Simulation summary

We ran PBEsol on the band of the antisymmetric O-H stretch of hydrogen-bonded OH2 bonded to La (one mode per cell) at the reacting site before the step La-O-H* + HfCl4 → La-O-HfCl3* + HCl (earlier: LaCp3 binds at O-H and loses Cp as CpH, then H2O replaces the grafted group's Cp with OH, releasing CpH (twice)) on α-cristobalite SiO₂(101) with a single-silanol density of 4.9 nm⁻² (in-plane cell area of 1.6 nm²) (remark: other bonds also changed, which the equation doesn't show) and found that its avg. bond length (stretching bonds) is 0.987 Å. We ran HSE06 on a silicon vacancy (V_Si) in the vicinity of the Si(001)-Si₃N₄ interface (3.8 Å on the Si side of interface 1, site bonded to 4 Si atoms) (remark: one site in one model; the defect moves or rebonds away from this site) and found that its net spin magnetic moment in charge state -2 is 0.00 μB and its minimum Si–Si distance across the vacancy (q = -2) is 2.37 Å. We ran LDA on r2SCAN+rVV10 geometries on a polar Pca2_1 Hf₀.₅Zr₀.₅O₂(001) slab between the (110) faces of two molybdenum electrodes shorted together (8 cation planes thick, ordered alloy, bcc Mo strained to fit the film, abrupt single-domain model, polarization counted from cubic fluorite, with 1/2 O removed for each outermost cation at its top interface, polarized away from the top interface) (remark: not checked against measurements) and found that its E⊥ in the film (normal to the film plane, negative if opposing P) is 0.6 MV/cm. When the reaction Si-O + CH3OH → Si-OCH3 + H-O of one molecule with one Si-O bond in organosilicate glass (SiCOH) with one methyl group to three Si (modelled as Si30C10O55H30) (at one 1.64 Å bond picked as typical, with the attacked Si bonded to 3 O and 1 C, and the leaving O to 2 Si at an angle of 132° to the bond) is calculated with r2SCAN+rVV10 (remark: not checked against measurements; the glass is a bond-switching model), the insertion energy of the intact molecule from the gas phase to a site beside the bond in the empty glass is -0.48 eV. We ran HSE06-D3(BJ)//r2SCAN+rVV10 on the reaction N-H* + Ti(C5Me5)(OMe)3 → N-Ti(C5Me5)(OMe)2* + MeOH (first ligand exchange) on (0001) face of β-Si₃N₄ bearing 6.0 NH₂ and 6.0 NH per 100 Å² (in-plane supercell area of 1.50 nm²) and found that its calculated thin-slab Eg including surface states prior to reaction is 4.14 eV, its vacuum-referenced highest occupied level of the unreacted slab is -4.86 eV, its energy of the slab's lowest unoccupied state relative to the vacuum level before reaction is -0.73 eV, its calculated gap between the highest occupied and lowest unoccupied levels of the thin slab at the transition state (surface states included) is 3.19 eV, its calculated HOMO–LUMO gap of the thin slab after reaction (including surface states, any gaseous by-product removed) is 3.61 eV and its ε_HOMO of the product slab relative to the vacuum level after removal of any volatile product is -4.58 eV. We ran HSE06 on r2SCAN geometries on an In atom (bonded to 4 O; 3.42 Å from the defect) at an O vacancy holding one H (charge +1; as H on metal; the missing O was bonded to 1 In and 2 Ga; nearest metals Ga at 1.9 Å, In at 2.3 Å, Ga at 2.8 Å, In at 3.5 Å and In at 3.6 Å) in non-crystalline In-Ga oxide of metal composition In:Ga = 1:1 (remark: such values missed their lab check, which had only other elements; a learned potential made the glass) and found that its QCC C_Q for In-115 is 370 MHz. When the uncharged aqueous species [Fe(C₁₀H₁₃N₂O₈)(H₂O)] (distorted octahedral, sextet, ligand bound by 2 amine N and 3 carboxyl O, protonated at carboxyl O; ligand, in any protonation state: ethylenediaminetetraacetate) is calculated with B3LYP-D4/C-PCM with no outer waters, the highest harmonic frequency is 3774 cm-1. We ran RPBE//rev-vdW-DF2 on acac* + H₂O* → Hacac* + OH* on Ir(100) (Hacac: acetylacetone (enol), acac: acetylacetonate) (remark: not checked against measurements) and found that its ΔE_rxn (species adsorbed separately) is -0.11 eV. When a defect pair of substitutional B on the Al site and substitutional Hf on the Al site (B(Al)–Hf(Al)) in w-aluminum nitride (charge 0, spin 1/2, about C1 symmetry, nucleus: Al with 4 N at 1.89 to 1.90 Å, 5.33 Å from the atom with the most spin) is calculated with r2SCAN on HSE06 geometries, the aluminum-27 nuclear quadrupole coupling eQV_zz/h is 1.44 MHz and the atomic spin population (Voronoi partitioning) is 0.011 electrons. We ran RPBE//rev-vdW-DF2 on SiH3N(CH3)2 adsorbed on Si-terminated TaSi2(10-12) precovered with 3.9 N(CH3)2 per nm² (1.53 nm² cell) (remark: the same calculation in rev-vdW-DF2 missed its lab check on clean surfaces; an adsorbed state may be short-lived; it may split as it lands) and found that its E_ads (negative if bound) is 0.32 eV. We ran r2SCAN+rVV10//rev-vdW-DF2 on CNH₂ adsorbed on the Al-terminated Ni₂Al₃(101̄1) surface (remark: the same calculation in rev-vdW-DF2 missed its lab check) and found that its formation energy taking CH₄(g), NH₃(g) and H₂(g) as reference states is 1.03 eV. We ran r2SCAN+rVV10//rev-vdW-DF2 on cyclo[C(CH₃)CH(SiI)CHCHCH]* on Sc/Si-terminated ScSi (010) (cell axes c < a < b) (remark: the same calculation in rev-vdW-DF2 missed its lab check; an adsorbate has partly split; some starts fell apart, so it may be short-lived) and found that its ΔEf [CH₄(g)/SiH₄(g)/HI(g)/H₂(g) reference] is 5.55 eV.